First-principles data

* bulk SrF2 (Fm-3m), etch reaction SrF2(s) + 2 Hacnac(g) → Sr(acnac)2(g) + 2 HF(g) (acnac = 4-iminopent-2-en-2-olate): rev-vdW-DF2//r2SCAN+rVV10 (remark: only r2SCAN+rVV10 has a lab check's verdict) overall energy of reaction per atom etched 4.27 eV
* GaF3(01-12) (5-fold-coordinated site), reaction Ga* + 3 F* + 2 CH3SH(g) → Ga vacancy + GaF(SCH3)2(g) + 2 HF(g) at a top Ga atom (originally bonded to 5 F), lateral cell area of 2.01 nm²: HSE06-D3(BJ)//r2SCAN+rVV10 (remark: r2SCAN+rVV10 missed its lab check on which materials etch) overall energy of reaction per atom etched 3.69 eV
* HfF4(100) surface, reaction Hf* + 4 F* + 2 Hdmae(g) → Hf vacancy + HfF2(dmae)2(g) + 2 HF(g) (dmae = 2-dimethylaminoethoxide) at a top Hf atom (originally bonded to 6 F), lateral cell area of 1.52 nm²: r2SCAN+rVV10 (remark: this method missed its lab check on which materials etch) overall energy of reaction per atom etched 3.25 eV
* ZnF2(110) with one added ZnF2 unit, reaction Zn* + 2 F* + Si(CH3)3(OCH3)(g) → ZnF(OCH3)(g) + SiF(CH3)3(g) at the added Zn atom (originally bonded to 5 F), lateral cell area of 1.65 nm²: RPBE//r2SCAN+rVV10 (remark: r2SCAN+rVV10 missed its lab check on which materials etch) overall energy of reaction per atom etched 0.49 eV
* bare rutile GeO2(110), reaction Ge* + 4 Hacac(g) → Ge vacancy holding 4 H + Ge(acac)4(g) at a top Ge atom (originally bonded to 5 O), 1.43 nm² cell: r2SCAN+rVV10 (remark: this method missed its lab check on which materials etch; sensitive to the slab's thickness) overall energy of reaction per atom etched -1.14 eV
* bulk SnF4 crystal (I4/mmm), etch reaction SnF4(s) + 3 C2H6(g) → SnF(C2H5)3(g) + 3 HF(g): rev-vdW-DF2//r2SCAN+rVV10 (remark: only r2SCAN+rVV10 has a lab check's verdict) overall energy of reaction per atom etched 3.43 eV
* amorphous HfOF2, reaction Hf* + 4 F* + 4 SiBr4(g) → Hf vacancy + HfBr4(g) + 4 SiFBr3(g) at a top Hf atom (originally bonded to 6 F), 1.39 nm² cell: r2SCAN+rVV10 (remark: this method missed its lab check on which materials etch; one site of one small amorphous model) overall energy of reaction per atom etched 1.51 eV
* BaF2(111) surface, reaction Ba* + 2 F* + 2 H(Me2amd)(g) → Ba vacancy + Ba(Me2amd)2(g) + 2 HF(g) (Me2amd = N,N'-dimethylacetamidinate) at a top Ba atom (originally bonded to 7 F), lateral cell area of 1.48 nm²: ωB97M-V//r2SCAN+rVV10 (remark: r2SCAN+rVV10 missed its lab check on which materials etch) overall energy of reaction per atom etched 7.52 eV
* bulk CuCl (F-43m), etch reaction CuCl(s) + HBr(g) → CuBr(g) + HCl(g): r2SCAN+rVV10 overall energy of reaction per atom etched 2.44 eV
* bulk ZrF4 crystal (C2/c), etch reaction ZrF4(s) + CH3COOH(g) → ZrF3(CH3COO)(g) + HF(g): HSE06-D3(BJ)//r2SCAN+rVV10 (remark: only r2SCAN+rVV10 has a lab check's verdict) overall energy of reaction per atom etched 2.40 eV
* fluorinated anatase TiO2(101) with an F coverage of 10.3 nm⁻², reaction Ti* + 4 F* + HI(g) → Ti vacancy + TiF3I(g) + HF(g) at a top Ti atom (originally bonded to 4 O and 2 F), lateral cell area of 1.16 nm²: rev-vdW-DF2//r2SCAN+rVV10 (remark: r2SCAN+rVV10 missed its lab check on which materials etch) overall energy of reaction per atom etched 3.21 eV
* alpha-AlF3 (01-12), 6-fold coordinated site, reaction Al* + 3 F* + THF(g) → Al vacancy + AlF3(THF)(g) at a top Al atom (originally bonded to 6 F), lateral cell area of 1.92 nm²: ωB97M-V//r2SCAN+rVV10 (remark: not checked against measurements) overall energy of reaction per atom etched 3.78 eV
* CdF2(111), reaction Cd* + 2 F* + 2 Sn(acac)2(g) → Cd vacancy + Cd(acac)2(g) + 2 SnF(acac)(g) at a top Cd atom (originally bonded to 7 F), 1.50 nm² cell: r2SCAN+rVV10 (remark: this method missed its lab check on which materials etch) overall energy of reaction per atom etched 3.51 eV
* fluorinated monoclinic HfO2(-111), with 18.3 F per nm², reaction Hf* + 4 F* + SiH4(g) → Hf vacancy + HfHF3(g) + SiH3F(g) at a top Hf atom (originally bonded to 6 F; already out on the surface, 6.3 Å from its lattice site), in a rebuilt form of the surface, 1.31 nm² cell: rev-vdW-DF2//r2SCAN+rVV10 (remark: r2SCAN+rVV10 missed its lab check on which materials etch; the surface has many rebuilt forms, and lower ones may exist; the surface is metastable, as it has a lower form) overall energy of reaction per atom etched 3.00 eV
* ScF3(100) at its fivefold site, reaction Sc* + 3 F* + CF3COOH(g) → Sc vacancy + ScF2(CF3COO)(g) + HF(g) at a top Sc atom (originally bonded to 5 F), 1.62 nm² cell: ωB97M-V//r2SCAN+rVV10 (remark: r2SCAN+rVV10 missed its lab check on which materials etch; includes a rearrangement of the surface; the vacancy's form may be peculiar to r2SCAN+rVV10) overall energy of reaction per atom etched 5.11 eV
* LaCl3(10-10), reaction La* + 3 Cl* + 3 HCOOH(g) → La vacancy + La(HCOO)3(g) + 3 HCl(g) at a top La atom (originally bonded to 8 Cl), 1.96 nm² cell: HSE06-D3(BJ)//r2SCAN+rVV10 (remark: r2SCAN+rVV10 missed its lab check on which materials etch) overall energy of reaction per atom etched 4.88 eV